1. trigonal Ti4P3S [P-3m1, no. 164]: DFT-r2SCAN formation enthalpy -1.4 eV/atom
2. BiInSe2 [P4/mmm]: r2SCAN+rVV10 formation enthalpy -0.4 eV/atom
3. Rb3Ba2W2O8(AsO4) [P-1]: r2SCAN0 formation enthalpy -2.4 eV/atom
4. rhombohedral Na4YSb3Se8 [R-3m, no. 166]: DFT-r2SCAN formation enthalpy -1.0 eV/atom